Task: estimate the DD-RSH-CAM, with the vacuum from r²SCAN result for the (0001) surface of Tl2SnB6O12 in R-3.
Answer: ionisation energy by DD-RSH-CAM at the most stable face 7.31 eV

Q: What does DD-RSH-CAM, as a correction to r²SCAN give for the (001) Ba₂OTe surface in P4/nmm, no. 129?
A: The ionisation energy by DD-RSH-CAM at the most stable face is 4.85 eV and the electron affinity by DD-RSH-CAM is 1.61 eV.

Q: What does DD-RSH-CAM, with the vacuum from r²SCAN give for the (011̄5) B₆Ba₂O₆S₆Sn surface in R3̄, no. 148?
A: The ionisation energy by DD-RSH-CAM at the most stable face is 5.95 eV and the electron affinity by DD-RSH-CAM is 1.67 eV.

Task: estimate the DD-RSH-CAM, as a correction to r²SCAN+rVV10 result for the (0001) Mg₁₁Al₂O₂(NH)₂(CN₂)₉Cl₂ surface in P3̄m1, no. 164 (remark: the crystal distorts in a learned potential).
Answer: ionisation energy by DD-RSH-CAM at the most stable face 2.40 eV and electron affinity by DD-RSH-CAM 0.11 eV

Task: estimate the DD-RSH-CAM, as a correction to r²SCAN result for the (110) F₁₀Rb₁₂SiTe₃ surface in Im3̄m, no. 229.
Answer: ionisation energy by DD-RSH-CAM at the most stable face 3.44 eV and electron affinity by DD-RSH-CAM -1.20 eV

Q: What does DD-RSH-CAM, as a correction to r²SCAN give for the (010) surface of Cs3SnF5 in Ibam?
A: The ionisation energy by DD-RSH-CAM at the most stable face is 5.96 eV and the electron affinity by DD-RSH-CAM is 1.17 eV.

Task: estimate the DD-RSH-CAM, as a correction to r²SCAN result for the (001) surface of SrCaNF in Pmmn.
Answer: ionisation energy by DD-RSH-CAM at the most stable face 2.27 eV and electron affinity by DD-RSH-CAM -1.22 eV

Task: estimate the DD-RSH-CAM, with the vacuum from r²SCAN result for the (0001) B₂S₄Sr surface in R3̄, no. 148.
Answer: ionisation energy by DD-RSH-CAM at the most stable face 8.26 eV and electron affinity by DD-RSH-CAM 3.36 eV

Q: What does DD-RSH-CAM, as a correction to r²SCAN give for the (133̄) face of diboron triselenide (B₂Se₃) in Cc, no. 9?
A: The ionisation energy by DD-RSH-CAM at the most stable face is 5.61 eV and the electron affinity by DD-RSH-CAM is 3.51 eV.

Q: What does DD-RSH-CAM, as a correction to r²SCAN give for the (111) F₆K₈SiTe₃ surface in Pm3̄m, no. 221?
A: The ionisation energy by DD-RSH-CAM at the most stable face is 4.92 eV and the electron affinity by DD-RSH-CAM is 0.21 eV.